DFT results

Within LAK, Li$_2$ClF (space group P4/mmm, tetragonal) (remark: doubtful: the cell and its end members may not have kept one structure) is found to have a mixing energy relative to LiCl and LiF in the Fm$\bar{3}$m structure of 197.9 meV per atom.

Li4Cl3F (space group Pm-3m) was studied in PET-OMAD-S (machine-learned potential) (remark: doubtful: the cell and its end members may not have kept one structure), where its mixing energy relative to LiCl and LiF in the Fm$\bar{3}$m structure equals 108.6 meV per atom.